CaCrO<sub>2</sub> (calcium chromium oxide) (P4/mmm, No. 123); r2SCAN-L (remark: not the ground state); ΔE<sub>f</sub> -2.39 eV atom⁻¹
ordered Hg<sub>0.75</sub>Zn<sub>0.25</sub>S<sub>0.5</sub>Se<sub>0.5</sub> (P3m1, No. 156); r²SCAN (remark: doubtful); ΔE<sub>f</sub> -0.34 eV atom⁻¹
CaNiSi2 (Cmcm); r²SCAN; ΔE<sub>f</sub> -0.61 eV atom⁻¹
Cu<sub>2</sub>GeHgSe<sub>3</sub>Te (Aem2, No. 39); BEEF-vdW (remark: doubtful: it includes the strain energy of another functional's geometry); ΔE<sub>f</sub> -0.16 eV atom⁻¹
W<sub>2</sub>AgTe<sub>4</sub> (tungsten silver telluride) (P3m1, No. 156); vdW-DF3-opt2; ΔE<sub>f</sub> 0.15 eV atom⁻¹
CSi<sub>8</sub>Sn (R3m, No. 160); LDA; ΔE<sub>f</sub> 0.30 eV atom⁻¹
Pb<sub>2</sub>CdSnTe<sub>4</sub> (lead cadmium tin telluride) (P2/m, No. 10); GGA-PBEsol; ΔE<sub>f</sub> -0.32 eV atom⁻¹
CCl4 (Fdd2); PET-MAD-S 1.6+D3(BJ) (machine-learned potential); ΔE<sub>f</sub> -0.31 eV atom⁻¹
Al<sub>2</sub>AsB<sub>3</sub>P<sub>4</sub> (R3m, No. 160); WC (remark: doubtful: it includes the strain energy of another functional's geometry); ΔE<sub>f</sub> -0.22 eV atom⁻¹
ClPSe (P2<sub>1</sub>/m, No. 11); r2SCAN+D3(BJ) (remark: doubtful: it relaxed to a cell whose proportions differ from the given one's by over 8%); ΔE<sub>f</sub> -0.24 eV atom⁻¹
Hg<sub>2</sub>MgTe<sub>3</sub> (mercury magnesium telluride) (P-3m1, No. 164); PET-OMat-S (machine-learned potential); ΔE<sub>f</sub> -0.24 eV atom⁻¹
K2PdH6 (Fm-3m); GGA-PBEsol; ΔE<sub>f</sub> -0.29 eV atom⁻¹
ZnBi<sub>2</sub>O<sub>6</sub> (zinc bismuth oxide) (C2, No. 5); SOGGA (remark: doubtful: it includes the strain energy of another functional's geometry); ΔE<sub>f</sub> -0.91 eV atom⁻¹
BiFPbSe<sub>2</sub> (P4/nmm, No. 129); r²SCAN; ΔE<sub>f</sub> -1.10 eV atom⁻¹
CuNi<sub>2</sub>In<sub>2</sub> intermetallic (P-3m1, No. 164); MACE-MPA-0 (machine-learned potential); ΔE<sub>f</sub> -0.07 eV atom⁻¹
Cu5Ni7 (P3m1); BLYP (remark: doubtful: it includes the strain energy of another functional's geometry); ΔE<sub>f</sub> 0.07 eV atom⁻¹
ordered Ge<sub>0.2</sub>Sn<sub>0.8</sub>S<sub>1.4</sub>Se<sub>0.6</sub> (P3m1, No. 156); LDA (remark: doubtful: it includes the strain energy of another functional's geometry); ΔE<sub>f</sub> -0.41 eV atom⁻¹
V<sub>8</sub>Cr intermetallic (I4/mmm, No. 139); HSE; ΔE<sub>f</sub> 0.09 eV atom⁻¹
Pt<sub>2</sub>FePd intermetallic (Imm2, No. 44); r²SCAN (remark: doubtful: it includes the strain energy of another functional's geometry); ΔE<sub>f</sub> -0.11 eV atom⁻¹
HfTiPd6 (P4/mmm); PET-OMat-S (machine-learned potential); ΔE<sub>f</sub> -0.76 eV atom⁻¹
C<sub>9</sub>Cl<sub>5</sub>N (P-1, No. 2); r2SCAN+D3(BJ); ΔE<sub>f</sub> 0.20 eV atom⁻¹
WMo5Al2 (P-4m2); r²SCAN; ΔE<sub>f</sub> -0.23 eV atom⁻¹
PtBiSe (platinum bismuth selenide) (Pmn2<sub>1</sub>, No. 31); HSE (remark: doubtful: it includes the strain energy of another functional's geometry); ΔE<sub>f</sub> -0.41 eV atom⁻¹
ordered Sn<sub>2</sub>ZnSe<sub>2.5</sub>Te<sub>0.5</sub> (P3m1, No. 156); PET-OMat-S (machine-learned potential); ΔE<sub>f</sub> -0.39 eV atom⁻¹